Simulation summary

As measured, CO2 (solid, Pa-3) has a Young's modulus of 13.12 GPa (80 K).
Task: estimate the PET-MAD-S 1.6+D3(BJ) (machine-learned potential) result for carbon dioxide in P4$_{2}$/mnm, no. 136.
Answer: shear modulus (Hill average) 4.73 GPa, Young's modulus (Hill average) 12.22 GPa, elastic constant C11 11.69 GPa, elastic constant C12 8.67 GPa, elastic constant C13 8.34 GPa and elastic constant C33 14.18 GPa

Task: estimate the PET-OMAD-S+D3(BJ) (machine-learned potential) result for lithium tetracyanoborate in P$\bar{4}$3m, no. 215.
Answer: shear modulus (Hill average) 2.09 GPa, Young's modulus (Hill average) 6.13 GPa, elastic constant C11 32.57 GPa, elastic constant C12 32.12 GPa, elastic constant C44 5.93 GPa and Poisson's ratio (Hill average) 0.468

Q: What does PET-MAD-S 1.6 (machine-learned potential) give for Ba$_{4}$SrTe$_{5}$ in R$\bar{3}$m, no. 166?
A: The shear modulus (Hill average) is 18.71 GPa, the Young's modulus (Hill average) is 46.78 GPa, the elastic constant C11 is 54.86 GPa, the elastic constant C12 is 16.19 GPa, the elastic constant C13 is 22.65 GPa and the elastic constant C33 is 48.22 GPa.

Task: estimate the SevenNet-0 (machine-learned potential) result for BaLuO6I in P312.
Answer: shear modulus (Hill average) 30.85 GPa, Young's modulus (Hill average) 80.67 GPa, elastic constant C11 155.0 GPa, elastic constant C12 82.64 GPa, elastic constant C13 41.02 GPa and elastic constant C33 68.06 GPa

Task: estimate the DFT (PBEsol) result for Ba$_{2}$GaSbO$_{6}$ in Fm$\bar{3}$m, no. 225.
Answer: shear modulus (Hill average) 88.83 GPa, Young's modulus (Hill average) 223.5 GPa, elastic constant C11 234.8 GPa, elastic constant C12 113.7 GPa and elastic constant C44 114.8 GPa

Task: estimate the PET-OMat-S (machine-learned potential) result for CoPd$_{3}$Ni$_{4}$ in I4/mmm, no. 139.
Answer: shear modulus (Hill average) 76.87 GPa, Young's modulus (Hill average) 202.0 GPa, elastic constant C11 248.8 GPa, elastic constant C12 145.9 GPa, elastic constant C13 150.8 GPa and elastic constant C33 236.5 GPa

Task: estimate the PET-OMat-S (machine-learned potential) result for Al2Co3 in R-3m.
Answer: shear modulus (Hill average) 77.59 GPa, Young's modulus (Hill average) 199.8 GPa, elastic constant C11 302.5 GPa, elastic constant C12 102.9 GPa, elastic constant C13 73.69 GPa and elastic constant C33 304.5 GPa

Task: estimate the SevenNet-l3i5 (machine-learned potential) result for MnCu$_{5}$Sb in P4/mmm, no. 123.
Answer: shear modulus (Hill average) 26.55 GPa, Young's modulus (Hill average) 72.08 GPa, elastic constant C11 93.23 GPa, elastic constant C12 77.68 GPa, elastic constant C13 69.06 GPa and elastic constant C33 151.8 GPa

Q: What does PET-OMAD-S (machine-learned potential) give for Ba$_{2}$HfS$_{4}$ in Pbam, no. 55?
A: The shear modulus (Hill average) is 25.57 GPa, the Young's modulus (Hill average) is 65.82 GPa, the Poisson's ratio (Hill average) is 0.287, the longitudinal speed of sound in a polycrystal is 4.067 km/s, the transverse speed of sound in a polycrystal is 2.224 km/s and the elastic Debye temperature is 247.1 K.

Task: estimate the MACE-MPA-0 (machine-learned potential) result for Ti$_{5}$SnGa$_{2}$O$_{2}$ in Amm2, no. 38 (remark: doubtful: the cell is unstable against strain in DFT).
Answer: shear modulus (Hill average) 32.01 GPa, Young's modulus (Hill average) 88.50 GPa, Poisson's ratio (Hill average) 0.382, longitudinal speed of sound in a polycrystal 5.301 km/s, transverse speed of sound in a polycrystal 2.314 km/s and elastic Debye temperature 317.6 K

Q: What does SevenNet-0 (machine-learned potential) give for BaSrScRuO$_{6}$ in F$\bar{4}$3m, no. 216 (remark: not the ground state)?
A: The shear modulus (Hill average) is 68.29 GPa, the Young's modulus (Hill average) is 176.7 GPa, the elastic constant C11 is 238.0 GPa, the elastic constant C12 is 95.22 GPa, the elastic constant C44 is 66.30 GPa and the Poisson's ratio (Hill average) is 0.294.

Q: What does MACE-MPA-0 (machine-learned potential) give for TlYbS$_{2}$ in P6$_{3}$/mmc, no. 194 (same cell size and shape as CsYbS$_{2}$)?
A: The shear modulus (Hill average) is 7.16 GPa, the Young's modulus (Hill average) is 18.28 GPa, the elastic constant C11 is 23.77 GPa, the elastic constant C12 is 10.15 GPa, the elastic constant C13 is 7.10 GPa and the elastic constant C33 is 26.62 GPa.

Task: estimate the EAM (force field) result for Ag$_{8}$Al in I4/mmm, no. 139.
Answer: shear modulus (Hill average) 29.87 GPa, Young's modulus (Hill average) 81.49 GPa, elastic constant C11 151.5 GPa, elastic constant C12 60.10 GPa, elastic constant C13 88.83 GPa and elastic constant C33 121.7 GPa

Task: estimate the PET-OMat-S (machine-learned potential) result for Au7Si in Fm-3m.
Answer: shear modulus (Hill average) 6.86 GPa, Young's modulus (Hill average) 20.24 GPa, elastic constant C11 135.5 GPa, elastic constant C12 129.9 GPa, elastic constant C44 12.30 GPa and Poisson's ratio (Hill average) 0.474

Task: estimate the SevenNet-0 (machine-learned potential) result for CoNi$_{2}$Ag$_{3}$Pt$_{6}$ in Pm, no. 6.
Answer: shear modulus (Hill average) 38.30 GPa, Young's modulus (Hill average) 106.9 GPa, Poisson's ratio (Hill average) 0.395, longitudinal speed of sound in a polycrystal 3.821 km/s, transverse speed of sound in a polycrystal 1.590 km/s and elastic Debye temperature 215.9 K

Task: estimate the MACE-MPA-0 (machine-learned potential) result for HfZr$_{7}$ in Immm, no. 71.
Answer: shear modulus (Hill average) 38.26 GPa, Young's modulus (Hill average) 102.1 GPa, Poisson's ratio (Hill average) 0.334, longitudinal speed of sound in a polycrystal 4.570 km/s, transverse speed of sound in a polycrystal 2.280 km/s and elastic Debye temperature 267.6 K

Task: estimate the EAM (force field) result for ZrTa4 in Fmmm.
Answer: shear modulus (Hill average) 61.22 GPa, Young's modulus (Hill average) 164.3 GPa, Poisson's ratio (Hill average) 0.342, longitudinal speed of sound in a polycrystal 4.215 km/s, transverse speed of sound in a polycrystal 2.066 km/s and elastic Debye temperature 259.5 K

Task: estimate the DFT (PBEsol) result for Ga2Al4AsBi5 in P3m1.
Answer: shear modulus (Hill average) 21.86 GPa, Young's modulus (Hill average) 56.54 GPa, elastic constant C11 77.59 GPa, elastic constant C12 32.93 GPa, elastic constant C13 26.27 GPa and elastic constant C33 84.34 GPa

Q: What does PET-OMAD-S (machine-learned potential) give for Al$_{3}$B$_{5}$Sb$_{5}$As$_{3}$ in P3m1, no. 156?
A: The shear modulus (Hill average) is 42.33 GPa, the Young's modulus (Hill average) is 108.0 GPa, the elastic constant C11 is 127.2 GPa, the elastic constant C12 is 46.16 GPa, the elastic constant C13 is 47.53 GPa and the elastic constant C33 is 196.2 GPa.

Q: What does PET-OMAD-S (machine-learned potential) give for La$_{2}$Ni$_{2}$O$_{7}$ in Fd$\bar{3}$m, no. 227?
A: The shear modulus (Hill average) is 44.30 GPa, the Young's modulus (Hill average) is 120.1 GPa, the elastic constant C11 is 201.2 GPa, the elastic constant C12 is 107.3 GPa, the elastic constant C44 is 42.62 GPa and the Poisson's ratio (Hill average) is 0.356.

Task: estimate the PET-OMat-S (machine-learned potential) result for TaWCr2C4 in C2/m.
Answer: shear modulus (Hill average) 139.3 GPa, Young's modulus (Hill average) 350.8 GPa, Poisson's ratio (Hill average) 0.260, longitudinal speed of sound in a polycrystal 6.290 km/s, transverse speed of sound in a polycrystal 3.584 km/s and elastic Debye temperature 552.4 K

Q: What does PET-OMat-S (machine-learned potential) give for TaCu$_{2}$Al in P4/mmm, no. 123?
A: The shear modulus (Hill average) is 64.43 GPa, the Young's modulus (Hill average) is 169.3 GPa, the elastic constant C11 is 204.1 GPa, the elastic constant C12 is 121.7 GPa, the elastic constant C13 is 133.9 GPa and the elastic constant C33 is 175.8 GPa.

Task: estimate the PET-OMat-S (machine-learned potential) result for Ni$_{6}$AlSe$_{2}$ in I4mm, no. 107.
Answer: shear modulus (Hill average) 53.59 GPa, Young's modulus (Hill average) 141.2 GPa, elastic constant C11 186.9 GPa, elastic constant C12 99.45 GPa, elastic constant C13 99.53 GPa and elastic constant C33 188.1 GPa

Task: estimate the r2SCAN meta-GGA result for C$_{4}$H$_{14}$I$_{2}$CoN$_{2}$O$_{6}$ in P2$_{1}$/c, no. 14.
Answer: shear modulus (Hill average) 5.91 GPa, Young's modulus (Hill average) 15.02 GPa, largest spin moment on one atom 2.628 μB, Poisson's ratio (Hill average) 0.272, longitudinal speed of sound in a polycrystal 2.824 km/s and transverse speed of sound in a polycrystal 1.581 km/s